## Ti₂SSeTe₂ [P3m1, #156], keeping the Hf₂SSeTe₂ lattice
PBE results
remark: doubtful
electronic DOS in a window of about ±0.4 eV centered on the Fermi energy: 0.427 states/eV per atom

## Ge5C7 [Cm], at 6 GPa
r²SCAN results
electronic DOS in a window of about ±0.4 eV centered on the Fermi energy: 0.123 states/eV per atom

## Sn₂AuFe₉ [Cmmm, #65]
PBEsol results
electronic DOS in a window of about ±0.4 eV centered on the Fermi energy: 0.767 states/eV per atom
spin polarization around the Fermi energy: -44.77 %
maximum site-projected spin moment: 2.383 μ_B

## Ni₄GeSi₃ [P2₁, #4]
optB88-vdW results
electronic DOS in a window of about ±0.4 eV centered on the Fermi energy: 0.320 states/eV per atom

## CuNi [Pmma, #51]
PBE results
remark: doubtful
electronic DOS in a window of about ±0.4 eV centered on the Fermi energy: 1.093 states/eV per atom

## Ni6AuCu2Sn3 [P-3m1], +2% biaxial strain in the (0001) plane
LAK results
electronic DOS in a window of about ±0.4 eV centered on the Fermi energy: 0.570 states/eV per atom
E(ε) − E(0): 9.308 meV per atom
mean in-plane stress σ_∥ (positive = tensile): 4.982 GPa

## Mo6PbSe4S4 [P-1]
r²SCAN results
remark: doubtful: the average over energy may be far from the value at the Fermi level itself, and can even change the other way
electronic DOS in a window of about ±0.4 eV centered on the Fermi energy: 0.445 states/eV per atom

## Nb₅Si₃ [P6₃/mcm, #193]
PBE results
remark: doubtful: the average over energy may be far from the value at the Fermi level itself, and can even change the other way
electronic DOS in a window of about ±0.4 eV centered on the Fermi energy: 0.702 states/eV per atom

## Ta [I4/mmm]
LDA results
electronic DOS in a window of about ±0.4 eV centered on the Fermi energy: 1.085 states/eV per atom

## MnCu₆O₈ [R3̄m, #166]
PBEsol results
electronic DOS in a window of about ±0.4 eV centered on the Fermi energy: 0.518 states/eV per atom
spin polarization around the Fermi energy: 4.37 %
maximum site-projected spin moment: 2.695 μ_B

## WNbO₄ [Pmn2₁, #31], +4.5% shear deformation between [100] and [001]
PBE results
electronic DOS in a window of about ±0.4 eV centered on the Fermi energy: 0.417 states/eV per atom

## Ni [Fm-3m], no spin
TPSS results
remark: doubtful: the average over energy may be far from the value at the Fermi level itself, and can even change the other way
electronic DOS in a window of about ±0.4 eV centered on the Fermi energy: 2.159 states/eV per atom

## NbTaSeSTe₂ [P3m1, #156], P = 8 GPa
MS2 results
electronic DOS in a window of about ±0.4 eV centered on the Fermi energy: 0.770 states/eV per atom

## Mo₂WN₃ [P3̄m1, #164], biaxial ε_∥ = +1.6%, (0001) plane
vdW-DF-cx results
electronic DOS in a window of about ±0.4 eV centered on the Fermi energy: 0.469 states/eV per atom

## AlAs [Cmcm, #63]
r²SCAN+D3(BJ) results
electronic DOS in a window of about ±0.4 eV centered on the Fermi energy: 0.305 states/eV per atom

## MoW₂NbS₈ [P3m1, #156], +1.6% biaxial (0001) strain at constant perpendicular cell length
r²SCAN+rVV10 results
remark: doubtful
electronic DOS in a window of about ±0.4 eV centered on the Fermi energy: 0.183 states/eV per atom

## Mo₂W₂SeTe₇ [Pm, #6], biaxial ε_∥ = +1%, (001) plane
PBE+D3(BJ) results
electronic DOS in a window of about ±0.4 eV centered on the Fermi energy: 0.348 states/eV per atom
E(ε) − E(0): 2.219 meV per atom
mean in-plane stress σ_∥ (positive = tensile): 1.516 GPa

## ReMo₃S₈ [Pmm2, #25], biaxial ε_∥ = -2%, (010) plane
r²SCAN results
electronic DOS in a window of about ±0.4 eV centered on the Fermi energy: 0.215 states/eV per atom

## Mo₃ZrTe₈ [Pm, #6], under uniaxial strain of +1.2% in the [001] direction
vdW-DF-C09 results
electronic DOS in a window of about ±0.4 eV centered on the Fermi energy: 0.536 states/eV per atom

## Nb₄Ta₃N₇ [I4/mmm, #139]
PBE results
electronic DOS in a window of about ±0.4 eV centered on the Fermi energy: 0.459 states/eV per atom

## ZrHf₂Cr₃N₆ [Amm2, #38], +1.5% shear deformation between [010] and [100]
PBEsol results
electronic DOS in a window of about ±0.4 eV centered on the Fermi energy: 0.341 states/eV per atom
spin polarization around the Fermi energy: 6.15 %
maximum site-projected spin moment: 2.548 μ_B
E(ε) − E(0): 0.953 meV per atom
τ: 2.014 GPa

## Nb3MoS7Se [P3m1]
PBE+D3(BJ) results
remark: doubtful
electronic DOS in a window of about ±0.4 eV centered on the Fermi energy: 0.530 states/eV per atom

## W₃NbS₈ [Imm2, #44], biaxial ε_∥ = -2%, (010) plane
LDA results
electronic DOS in a window of about ±0.4 eV centered on the Fermi energy: 0.278 states/eV per atom

## AlCr₄N₃ [P6₃/mmc, #194]
PBE results
electronic DOS in a window of about ±0.4 eV centered on the Fermi energy: 0.895 states/eV per atom
spin polarization around the Fermi energy: 37.93 %
maximum site-projected spin moment: 1.837 μ_B